cubic yttrium oxide (Ia-3, #206), N_{O}-V_{Y}, charge -1, spin 1/2, on the Y site with 6 O at a mean 2.28 Å, about C1 symmetry, nucleus: Y with 6 O at 2.24 to 2.33 Å, 5.0 Å from the atom with the most spin by DD-PBE0 on HSE06 geometries (remark: this charge is never the stable one) => N↑ − N↓ in the atom's Voronoi cell 0.001 electrons
low quartz (silica), Ga_{Si}-S_{O}, charge +2, spin 1/2, about C1 symmetry, nucleus: Si with 3 O at 1.58 to 1.60 Å and 1 S at 2.35 Å, 2.35 Å from the atom with the most spin by DD-PBE0 on HSE06 geometries => N↑ − N↓ in the atom's Voronoi cell -0.002 electrons
4H-silicon carbide (P6₃mc, #186), Mg_{Si}-Cᵢ, 4H polytype, charge -1, spin 1/2, on the quasi-cubic site of Si, about Cs symmetry, nucleus: Si with 4 C at 1.82 to 1.91 Å, 3.28 Å from the atom with the most spin, mean of 2 alike by DD-PBE0 on HSE06 geometries => N↑ − N↓ in the atom's Voronoi cell 0.006 electrons
hafnium oxide (Pca2₁, #29), Sc_{Hf}-V_{O}, charge +2, spin 1/2, on the O site with 3 Hf at a mean 2.10 Å, about C1 symmetry, nucleus: Sc with 6 O at 2.05 to 2.26 Å, part of the defect, 2.26 Å from the atom with the most spin by PBEsol on HSE06 geometries (remark: the electron may be partly the host's own) => N↑ − N↓ in the atom's Voronoi cell -0.007 electrons
diamond (carbon), Be_{C}-O_{C}, charge +1, spin 1/2, about Cs symmetry, nucleus: C with 3 C at 1.50 to 1.53 Å and 1 Be at 1.63 Å, 2.71 Å from the atom with the most spin, mean of 2 alike by r2SCAN on HSE06 geometries => N↑ − N↓ in the atom's Voronoi cell 0.058 electrons
diamond cubic silicon (Fd-3m, #227), Al_{Si}-Se_{Si}, charge 0, spin 1/2, about C3v symmetry, nucleus: Se with 3 Si at 2.50 to 2.51 Å and 1 Al at 2.55 Å, part of the defect, 2.5 Å from the atom with the most spin by DD-PBE0 on HSE06 geometries (remark: probably depends on the cell's size) => N↑ − N↓ in the atom's Voronoi cell 0.039 electrons
α-Al2O3 (R-3c), Ge on Al's site next to Mg on Al's site, charge +1, spin 1/2, about C1 symmetry, nucleus: Mg with 6 O at 1.93 to 2.11 Å, part of the defect, 2.01 Å from the atom with the most spin by DD-PBE0 on HSE06 geometries (remark: HSE06, which gave the structure, may spread the hole too far) => N↑ − N↓ in the atom's Voronoi cell 0.001 electrons
wurtzite GaN (P63mc), Fe on Ga's site next to Ge on Ga's site, charge 0, spin 2, about C1 symmetry, nucleus: Ga with 4 N at 1.90 to 2.00 Å, 3.17 Å from the atom with the most spin by PBEsol on HSE06 geometries => N↑ − N↓ in the atom's Voronoi cell 0.012 electrons
beta-Si3N4 (P63/m), C on N's site next to Si on N's site, charge +1, spin 1/2, on the N site with 3 Si at a mean 1.73 Å and the N site with 3 Si at a mean 1.73 Å, about C1 symmetry, nucleus: Si with 1 C at 1.88 Å and 3 Si at 2.21 to 2.32 Å, part of the defect and with the most spin by r2SCAN on HSE06 geometries (remark: this charge is never the stable one) => N↑ − N↓ in the atom's Voronoi cell 0.309 electrons
monoclinic zirconia (P2₁/c, #14), Cl_{O}-Ta_{Zr}, charge -1, spin 1/2, on the O site with 3 Zr at a mean 2.09 Å, about C1 symmetry, nucleus: Zr with 6 O at 2.03 to 2.26 Å and 1 Cl at 2.60 Å, 3.64 Å from the atom with the most spin by r2SCAN on HSE06 geometries (remark: this charge is never the stable one) => N↑ − N↓ in the atom's Voronoi cell 0.003 electrons
hexagonal lanthanum oxide (P-3m1, #164), Hf_{La}-Oᵢ, charge +2, spin 1/2, about C1 symmetry, nucleus: La with 7 O at 2.32 to 2.73 Å, 2.65 Å from the atom with the most spin by r2SCAN on HSE06 geometries => N↑ − N↓ in the atom's Voronoi cell 0.009 electrons
HZO (Pc, #7), C_{O}-Sc_{Hf}, polar orthorhombic phase, Hf and Zr in alternate (001) planes, charge 0, spin 1/2, on the O site with 2 Hf and 1 Zr at a mean 2.11 Å, about C1 symmetry, nucleus: Sc with 6 O at 2.03 to 2.28 Å and 1 C at 2.26 Å, part of the defect, 2.26 Å from the atom with the most spin by PBEsol on HSE06 geometries (remark: this charge is never the stable one) => N↑ − N↓ in the atom's Voronoi cell 0.008 electrons
zinc-blende gallium arsenide, Co_{Ga} center, charge -1, spin 3/2, about Td symmetry, nucleus: Ga with 4 As at 2.45 to 2.46 Å, 6.94 Å from the atom with the most spin, mean of 12 alike by r2SCAN on HSE06 geometries => N↑ − N↓ in the atom's Voronoi cell 0.000 electrons
HfSiO4 (I41/amd), Fe on Hf's site, charge 0, spin 3, about C1 symmetry, nucleus: O with 1 Si at 1.63 Å, 1 Fe at 2.11 Å and 1 Hf at 2.26 Å, 2.11 Å from the atom with the most spin by r2SCAN on HSE06 geometries (remark: the ground state is unsure) => N↑ − N↓ in the atom's Voronoi cell 0.106 electrons
IGZO (P2/m, #10), W_{In}-V_{Ga}, Ga and Zn ordered in rows, charge -1, spin 1/2, on the In site with 6 O at a mean 2.19 Å, about C1 symmetry, nucleus: W with 6 O at 1.80 to 2.10 Å, part of the defect and with the most spin by r2SCAN on HSE06 geometries (remark: sensitive to the k-mesh) => N↑ − N↓ in the atom's Voronoi cell 0.750 electrons
bixbyite indium oxide, Rh_{In} center, charge +1, spin 1/2, on the In site with 6 O at a mean 2.18 Å, about Ci symmetry, nucleus: Rh with 6 O at 1.99 to 2.05 Å, part of the defect and with the most spin by r2SCAN on HSE06 geometries => N↑ − N↓ in the atom's Voronoi cell 0.686 electrons